{"formula": "ZnO", "case": "Zn–N complex (Znᵢ–N(O)), charge +2, spin 1/2, about C1 symmetry, nucleus: O with 4 Zn at 1.94 to 1.99 Å, 3.18 Å from the atom with the most spin", "xc": "HSE", "p contribution to the site's PAW-sphere spin magnetisation [electrons]": 0.042}
{"formula": "β-Si₃N₄", "sg": "P6₃/m, no. 176", "case": "P–P complex (P(Si)–P(Si)), charge +1, spin 1/2, about C1 symmetry, nucleus: N with 1 P at 1.69 Å and 2 Si at 1.72 to 1.76 Å, 1.69 Å from the atom with the most spin", "xc": "HSE", "remark": "this charge is never the stable one", "p contribution to the site's PAW-sphere spin magnetisation [electrons]": 0.046}
{"formula": "α-quartz SiO₂", "sg": "P3₂21, no. 154", "case": "O–O complex (Oᵢ–Oᵢ), charge -1, spin 1/2, about C1 symmetry, nucleus: O with 1 O at 1.31 Å and 1 Si at 1.97 Å, part of the defect, 1.31 Å from the atom with the most spin", "xc": "HSE", "p contribution to the site's PAW-sphere spin magnetisation [electrons]": 0.365}
{"formula": "InGaZnO₄", "sg": "P2/m, no. 10", "case": "Ir-on-Ga substitution (Ir(Ga)), Ga and Zn ordered in rows, charge +3, spin 1/2, about Cs symmetry, nucleus: O with 1 Ir at 1.92 Å and 3 In at 2.30 to 2.33 Å, 1.92 Å from the atom with the most spin", "xc": "HSE", "p contribution to the site's PAW-sphere spin magnetisation [electrons]": 0.089}